Calculated properties

Formula  System  Functional  Remark  Average adatom–adatom binding energy per atom of the cluster, isolated-adatom reference (positive = attractive) [eV]  Binding energy of one atom to the rest of the adsorbed cluster, relative to an isolated adatom (positive if bound) [eV]
Sb_3/F-TiN(111) (full F layer on the next N sites)  lowest form found, unreacted with the surface  RPBE  the same calculation in r2SCAN+rVV10 missed its lab check; rests on an intact structure that is metastable against reacting with the surface; an idealized termination  1.64  2.08